First-principles data

free-standing (211) slab of antipolar orthorhombic (Pbca) HfO2 with 5 cation layers, H2O adsorbed on both surfaces at 4 per 89 Å² each, indexed to lattice parameters 10.0, 5.2 and 5.0 Å by one-shot HSE06 on r2SCAN+rVV10 orbitals and geometries (remark: not checked against measurements; sensitive to the arrangement of H) → ionisation potential shift relative to the clean slab (measured from the bulk valence band maximum, averaged over the two faces) -0.94 eV
Si(100)-(2×1), with one H on each dimer atom, F atom (bonded to Si of the surface; one of 2 alike) of reacted NF3 (split into FN (on Si) and 2 × F (on Si)), coverage 0.85 per nm² by HSE06 ΔSCF on r2SCAN+rVV10 geometries (remark: other products may be lower) → fluorine 1s ionisation energy referred to the adsorbate-free surface's vacuum level after calibration against a single measured line 690.87 eV
substitutional tungsten on the selenium sublattice of an unsupported 2H-WSe2 monolayer at 4% tensile biaxial strain by r2SCAN+rVV10 (remark: not checked against measurements) → formation energy when neutral (from bcc W and solid Se) 6.02 eV, E_form of the neutral defect, W-rich 5.28 eV, E_form of the neutral defect, Se-rich 7.50 eV
neutral Ge–Si bond hydrolysis in GeH(SiH3)F–SiH3 (SiGe cluster model) in water, associative pathway in pure water, 3 extra explicit H2O by r2SCAN-D4/SMD//B3LYP-D4 (remark: this method missed its lab check; no saddle was found, so a constrained structure stands in for it) → Gibbs free energy change at 25 °C from the separated reactants to transition state 1 (Ge-O bond-forming step) 25.9 kJ mol⁻¹
α-cristobalite SiO2(101) with OSiMe3 and OH coverages of 2.4 and 2.4 nm⁻², reacted Cl2 (split into CH3Cl (with CH3 from the slab, with no bond to the surface) and Cl (on Si)), θ = 0.61 nm⁻² by r2SCAN on r2SCAN+rVV10 geometries (remark: one of several forms of this termination; other products may be lower) → change in vacuum level on adsorption (after minus before) 0.21 eV
gas-phase reaction cyclo[CH(SiI3)CHCHCHCH] → Cp + SiI3 by a collision-limit estimate on PBE0-D3(BJ) with Lindemann falloff (remark: not checked against measurements) → log10 of the upper limit to the rate constant in s⁻¹ at 300 °C in 100 Pa of N2 -4.2
reaction 2 Al(CH3)3(g) + 5 MoO2I2(g) → Mo(s) + 4 MoOI2(g) + 2 AlI(g) + 6 CO(g) + 9 H2(g) by RPBE//rev-vdW-DF2 (remark: this method missed its lab check, putting depositions too far uphill) → electronic contribution to the reaction energy 18.74 eV, reaction free energy ΔG(T = 200 °C, p_i = 1 bar for each gas) 7.87 eV, reaction free energy ΔG(T = 300 °C, p_i = 1 bar for each gas) 6.00 eV, reaction free energy ΔG(T = 400 °C, p_i = 1 bar for each gas) 4.11 eV
the Σ79 (11 1 6)[11-2] symmetric tilt grain boundary in bcc W by r2SCAN meta-GGA → radius of the largest interstitial hole, to the nearest nucleus 2.26 angstrom
amorphous Ga-Zn-O with Ga:Zn = 1:1, O atom (bonded to 2 Ga and 1 Zn; 3.30 Å from the defect) at an O vacancy holding two H (charge 0; as two H on metals; the missing O was bonded to 2 Ga and 1 Zn; nearest metals Ga at 1.8 Å, Zn at 1.9 Å, Ga at 2.2 Å, Zn at 3.2 Å and Ga at 3.2 Å) by r2SCAN meta-GGA (remark: such values missed their lab check; a learned potential made the glass) → C_Q(¹⁷O) 5.27 MHz, asymmetry parameter of the nuclear quadrupole interaction 0.82
gaseous Mo(OAc)3, name: tris(acetato)molybdenum by PBE0-D3(BJ)//ωB97X-D3(BJ) (remark: not checked against measurements) → IP_vert 7.99 eV, IP_ad 7.12 eV, EA_ad 0.73 eV, anion VDE 2.92 eV
the gas-phase dissociative ionization e⁻ + SiH2(NSi2H6) → SiH2⁺ + NSi2H6 + 2 e⁻ by CCSD(T)//ωB97X-D3(BJ) (remark: not checked against measurements) → reaction threshold energy from thermochemistry at 0 K 12.85 eV
Cl-covered Ag(100) at a coverage of 12.0 Cl atoms/nm², starting from the clean surface, reaction Cl(g) → Cl(surface), surface unit cell of 1.33 nm² by RPBE//r2SCAN+rVV10 (remark: r2SCAN+rVV10 missed its lab check; a rebuilt layer, which a real surface needn't reach) → avg. reaction energy, zero to current coverage -2.28 eV